Compound, Space group, System, Functional, Result
Sn3(P2O7)2, P21/c, -, DFT-HSE06, formation energy -2.0 eV/atom
RuIn32As7P24, P1, (101) slab, r2SCAN+rVV10, surface energy 0.8 J/m2
Hf2Pd3Cu, P4mm, -, DFT-r2SCAN, net magnetic moment 0.0 μB/atom
ferroelectric orthorhombic zirconia, -, Cr_Zr defect, "the study of a defect (r2SCAN, along one configuration coordinate)", "width of the defect's emission band at half its height, at 300 K 0.72 eV; defect's Huang-Rhys factor 16.8"
CuAl8, I4/mmm, -, DFT-r2SCAN, shear modulus 50 GPa; Young's modulus 129 GPa
Cs2MgSnTe4, I-42m, -, r2SCAN+rVV10, bulk modulus 19 GPa
V2WOs, Fm-3m, (221) slab, DFT-r2SCAN, work function 4.2 eV
skutterudite PrRu4Sb12, -, -, DFT-r2SCAN, volume 24 Å³/atom
Zr3S, P4_2/n, (101) slab, DFT-r2SCAN, surface energy 1.6 J/m2
SrMg15B144N16, R3m, -, DFT-HSE06, calculated band gap with spin-orbit coupling 2.18 eV
Ti6CN, P-31c, dilute Zn solute, DFT-PBEsol, heat of solution of Zn 1.44 eV; heat of solution of Zn at saturation 1.99 eV; change of volume by one atom of Zn -2.7 Å³
PtTe7Se32, P1, -, r2SCAN+rVV10, net magnetic moment 0.0 μB/atom